Q: What does r²SCAN+rVV10 with HSE06 band edges give for monolayer arsenene on Tl(0001) (remark: this method failed a lab check: a barrier's change between two contacts, against spectra)?
A: The electron barrier height is 0.557 eV and the hole barrier height is 1.55 eV.

Task: estimate the r²SCAN+rVV10 result for CaSb₂O₆(10-11) (P-31m) grown on SrSb₂O₆(10-11) (P-31m).
Answer: interface separation energy 2.34 J/m^2, smallest cross-interface atomic separation 1.99 Å and interfacial dipole energy 0.144 eV

Task: estimate the r²SCAN result for Gd3MgO (Pm-3m).
Answer: density 7.27 g cm⁻³, signed distance to the hull of all other phases (positive above) 36 meV atom⁻¹, cohesive energy Ec 4.57 eV atom⁻¹ and D(EF) 0.73 per eV per atom

Q: What does r²SCAN+rVV10 give for Fe(110) (Im-3m) grown on HfO₂(110) (Pca2₁) (remark: this method failed a lab check: work of separation)?
A: The interface separation energy is 2.10 J/m^2.

Task: estimate the r²SCAN+rVV10 with HSE06 band edges result for Cu₂ZnGeS₄(110) (I-42m) with a TiO₂(101) (I4₁/amd) overlayer, lattice match 2.
Answer: valence band offset Ev(TiO₂) − Ev(Cu₂ZnGeS₄) -2.44 eV and conduction band offset Ec(TiO₂) − Ec(Cu₂ZnGeS₄) -0.511 eV

Task: estimate the r²SCAN+rVV10 result for CdBr₂(0001) (P6₃mc) [4H polytype] grown on Ag₂BaSnS₄(100) (I222), lattice match 2.
Answer: interface separation energy 0.180 J/m^2, smallest cross-interface atomic separation 3.52 Å and interfacial dipole energy -0.306 eV

Task: estimate the r²SCAN result for InAlO2 (R-3m).
Answer: net magnetic moment μ 0.00 μB/atom

Task: estimate the r²SCAN+rVV10 result for Cmcm Y3Ge4(001) on F-43m AlP(110).
Answer: smallest cross-interface atomic separation 2.52 Å and interfacial dipole energy -1.56 eV

Q: What does r²SCAN+rVV10 with HSE06 band edges give for Im-3m W(110) on R-3c Al2O3(01-12) (remark: this method failed a lab check: a barrier's change between two metals on one substrate)?
A: The electron barrier height is 3.66 eV and the hole barrier height is 4.54 eV.
Experimentally, W on Al2O3 has a Schottky barrier for electrons of 3.9 eV (film, STM hot-electron injection).

Task: estimate the r²SCAN+rVV10 result for MgF₂(110) (P4₂/mnm) grown on C(110) (Fd-3m), lattice match 3.
Answer: interface separation energy 0.274 J/m^2, smallest cross-interface atomic separation 2.68 Å and interfacial dipole energy 0.253 eV

Task: estimate the r²SCAN+rVV10 result for a vertical WS₂/PtTeS heterostructure of monolayers.
Answer: interfacial binding energy (Eb) 16.3 meV/Å², interfacial distance 3.36 Å and interface dipole potential step -0.118 eV

Q: What does r²SCAN+rVV10 with HSE06 band edges give for Sr₃SiO₅(110) (P4/ncc) with a CdAs₂(110) (I4₁22) overlayer?
A: The valence band offset Ev(CdAs₂) − Ev(Sr₃SiO₅) is 1.28 eV and the conduction band offset Ec(CdAs₂) − Ec(Sr₃SiO₅) is -3.42 eV.

Q: What does r²SCAN+rVV10 with HSE06 band edges give for CaCrO₄(101) (I4₁/amd) with a SrF₂(110) (Fm-3m) overlayer, lattice match 3?
A: The valence band offset Ev(SrF₂) − Ev(CaCrO₄) is -2.06 eV and the conduction band offset Ec(SrF₂) − Ec(CaCrO₄) is 3.46 eV.

Task: estimate the a dielectric-dependent hybrid with spin–orbit coupling result for the NaSbO₃/PbHf₀.₂₅Ge₀.₇₅O₃ heterojunction, pseudomorphic on NdGaO₃(001).
Answer: valence band offset Ev(NaSbO₃) − Ev(PbHf₀.₂₅Ge₀.₇₅O₃) -1.68 eV, theoretical band gap of NaSbO₃ 3.60 eV and theoretical band gap of PbHf₀.₂₅Ge₀.₇₅O₃ 3.13 eV

Task: estimate the r²SCAN result for DyRu₂Si₂ (No. 139).
Answer: modulus of elasticity in shear 87 GPa and elastic modulus 223 GPa

Q: What does r²SCAN+rVV10 give for Rh₂P(100) (Fm-3m) grown on NaCl(100) (Fm-3m) (remark: this method failed a lab check: work of separation)?
A: The interface separation energy is 0.781 J/m^2.

Task: estimate the r²SCAN result for TiTaV₃Al₂C₃ (No. 160).
Answer: average volume per atom 12.1 Å³/atom

Q: What does r²SCAN+rVV10 give for Sc₅W₂AlB₈C₂ (No. 187)?
A: The B0 is 206 GPa.

Q: What does r²SCAN+rVV10 with HSE06 band edges give for PbTi₃O₇(001) (P2₁/m) with a LaVO₄(001) (P2₁/c) overlayer?
A: The valence band offset Ev(LaVO₄) − Ev(PbTi₃O₇) is -2.12 eV and the conduction band offset Ec(LaVO₄) − Ec(PbTi₃O₇) is -0.285 eV.

Task: estimate the r²SCAN+rVV10 result for Zn(0001) (P6₃/mmc) grown on ZnS(100) (F-43m).
Answer: smallest cross-interface atomic separation 2.52 Å and interfacial dipole energy -0.368 eV

Q: What does r²SCAN+rVV10 give for LaZn(110) (Pm-3m) grown on TbHg(110) (Pm-3m)?
A: The interface separation energy is 2.14 J/m^2, the smallest cross-interface atomic separation is 3.14 Å and the work function of LaZn minus that of TbHg is -0.504 eV.

Task: estimate the r²SCAN+rVV10 with HSE06 band edges result for In₄Sn₃O₁₂(01-1) (P-1) with a K₃Bi(10-11) (P6₃/mmc) overlayer.
Answer: valence band offset Ev(K₃Bi) − Ev(In₄Sn₃O₁₂) 3.07 eV and conduction band offset Ec(K₃Bi) − Ec(In₄Sn₃O₁₂) 0.460 eV

Task: estimate the r²SCAN+rVV10 result for P-3m1 MgBr2(0001) on R-3m Bi2GeTe4(0001).
Answer: interface separation energy 0.184 J/m^2, smallest cross-interface atomic separation 3.77 Å and interfacial dipole energy -0.0703 eV

Q: What does r²SCAN+rVV10 give for Al₂O₃(0001) (R-3c) grown on Li₂O(111) (Fm-3m)?
A: The interface separation energy is 1.70 J/m^2, the smallest cross-interface atomic separation is 1.80 Å and the interfacial dipole energy is 1.94 eV.